Computed values

Compound; Space group; Case; measured; Functional; Remark; Result
Na2Nb2Se3S; P3m1; (11-20) surface, 5.2 Å film; -; r2SCAN; -; surface energy σ 0.9 J/m^2
SrAu4CuGa2; R-3m; (10-10) surface, 3.8 Å film; -; r2SCAN; doubtful; work function 4.2 eV
Zr3S2Te2Se2; P1, triclinic; -; -; SOGGA11; doubtful: it includes the strain energy of another functional's geometry; ΔH_mix relative to Zr3S2Se4 (R3) and Zr3S2Te4 (R3) -5.829 meV per atom
Cs2UO4 (cesium uranate); I4/mmm, tetragonal; (100) facet, t_film = 8.7 Å; -; PBEsol+U; -; CBM depth below vacuum 1.5 eV
HfZrBiSb; -; (11-20)-oriented slab, slab thickness of about 10 Å; -; r2SCAN; -; work function 4.0 eV
Pb3Zn2S5; C2/m; neutral Pb-on-Zn antisite, 30-atom cell; -; r2SCAN+rVV10; -; "computed widest band gap in the vicinity of the Fermi level 1.437 eV; computed gap between the highest occupied and lowest unoccupied levels 1.437 eV"
Cu2In2Sb; C2/m; (100) surface, 4.3 Å film; -; TASK; -; near-Fermi-level density of states (DOS, window half-width ≈ 0.2 eV) 0.650 states/eV per atom
Mg3Rh3In; R-3m, rhombohedral; substitutional cobalt on the rhodium site, x_Co = 8.33%; -; PBEsol; -; near-Fermi-level density of states (DOS, window half-width ≈ 0.4 eV) 0.408 states/eV per atom
YAu6Al; C2/m, monoclinic; neutral yttrium-site vacancy, 32-atom supercell, referenced to the pure elements; -; PBEsol; -; ΔE_f 3.4 eV
MgCu2SiSe4; Pmn21, orthorhombic; substitutional iron on the magnesium site, substituted fraction x = 1/8; -; HSE06; -; "computed widest band gap in the vicinity of the Fermi level 2.092 eV; computed gap between the highest occupied and lowest unoccupied levels 2.092 eV; total magnetization of the cell 4 μ_B; maximum local spin moment 3.587 μ_B"
(11-20)-oriented La2Pd2SiAs surface; P-6m2, hexagonal; t_film = 4.3 Å; -; PET-OMAD-S (machine-learned potential); -; surface energy σ 1.2 J/m^2
Ba2O; P4/nmm; (100) surface, 12.6 Å film; -; r2SCAN+SOC; -; work function 2.1 eV
MgZrPdAg; F-43m, cubic; neutral antisite silver on the zirconium sublattice, supercell of 32 atoms; -; r2SCAN; -; near-Fermi-level density of states (DOS, window half-width ≈ 0.4 eV) 0.601 states/eV per atom
(010)-oriented Pd2Ni3GeSi3 surface; Amm2, orthorhombic; t_film = 10.7 Å; -; PBEsol+DMFT; -; "largest screened d-shell local moment in the paramagnetic phase 0.041 μ_B; maximum instantaneous local moment of a d shell 0.974 μ_B; quasiparticle mass enhancement factor m*/m_b 1.102"
Sc3Ti5N8; R-3m; O substituting for N (next to 3 Sc and 3 Ti), 6.25% O; -; HSE06; -; near-Fermi-level density of states (DOS, window half-width ≈ 0.4 eV) 0.287 states/eV per atom
Co4Ga3Ge; P4/mmm; (110) surface, 8.0 Å film; -; HSE06; -; net magnetization 0.7 μB per atom
VO2 (vanadium dioxide); Cmcm, orthorhombic; -; VO2 (P21/c): formation enthalpy -717.6 kJ/mol (298.15 K); HSE06; doubtful: it includes the strain energy of another functional's geometry; formation energy from the elements -2.6 eV per atom
ordered Hg0.125Zn0.875S; Cm, monoclinic; neutral hydrogen at an interstitial site, 32-atom supercell, referenced to the pure elements; -; MACE-MPA-0+D3(BJ) (machine-learned potential); -; ΔE_f 0.7 eV
Ba2SnTeS6; Pmn21, orthorhombic; -; -; mBEEF; doubtful: it includes the strain energy of another functional's geometry; ΔH_mix relative to BaTeS3 (Pnma) and BaSnS3 (Pnma) 43.10 meV per atom
ordered InTe0.5Se0.5; R-3m, rhombohedral; neutral indium-site vacancy, supercell of 28 atoms; -; HSE06; -; near-Fermi-level density of states (DOS, window half-width ≈ 0.4 eV) 0.345 states/eV per atom
Hf2Zr4AgAu; P4/mmm, tetragonal; -; -; SevenNet-l3i5 (machine-learned potential); -; ΔH_mix relative to HfZr2Ag (P4/mmm) and HfZr2Au (P4/mmm) 3.133 meV per atom
Ta3NbV6Si6; Amm2, orthorhombic; -; -; optB88-vdW; -; near-Fermi-level density of states (DOS, window half-width ≈ 0.4 eV) 0.678 states/eV per atom
Mn2SCl2; C2/m, monoclinic; neutral manganese-site vacancy, supercell of 30 atoms; -; rVV10; -; "total magnetization of the cell 3 μ_B; maximum local spin moment 4.311 μ_B"
Cr2RhN; P-6m2, hexagonal; neutral antisite chromium on the rhodium sublattice, supercell of 36 atoms; -; r2SCAN; -; "average outward breathing displacement of the defect's nearest neighbours -0.022 Å; largest host-atom relaxation distance 0.033 Å"
ZnCdW2Se8; P2, monoclinic; -; -; MS-PBEl; -; computed bandgap 0.0 eV
(100)-oriented ordered In0.8Al0.2N surface; I-4m2, tetragonal; t_film = 5.1 Å; -; HSE12; doubtful: the cells may differ in a second way, such as a distortion that only some of them made, so their differences needn't come from the stated change; CBM depth below vacuum 4.2 eV
Pt2Al3; P-3m1; Ti substituting for Pt, 1 in 18; -; r2SCAN-L; doubtful: it includes the strain energy of another functional's geometry; substitution energy E_sub 3.6 eV
Ru3Ga2Al; -; (010)-oriented slab, film thickness ~13 Å, {110}-oriented with respect to the parent cubic axes, Ge in place of the outermost Ga; -; HISS; -; computed bandgap 0.0 eV
PtAlIn3Ga; I212121; -; -; r2SCAN; -; bulk modulus K 75 GPa
YCu6Ge2; P4/mmm, tetragonal; neutral copper-site vacancy (14-fold site), supercell of 36 atoms; -; rMS-RPBEl; -; near-Fermi-level density of states (DOS, window half-width ≈ 0.4 eV) 0.333 states/eV per atom
(100)-oriented LaNb2Al4 surface; I4/mmm, tetragonal; t_film = 10.5 Å; -; r2SCAN; -; work function 4.3 eV
Cs2PtH4; P42/mnm, tetragonal; neutral interstitial platinum, supercell of 28 atoms; -; GW (G0W0@r2SCAN); -; "computed widest band gap in the vicinity of the Fermi level 3.680 eV; computed gap between the highest occupied and lowest unoccupied levels 3.680 eV"